Calculated properties

Formula & Symmetry & Functional & Remark & Formation energy per atom [eV atom⁻¹] \\
\hline
Pt5SSe8Te & P3m1 & DFT (r2SCAN) & doubtful: it includes the strain energy of another functional's geometry & -0.43 \\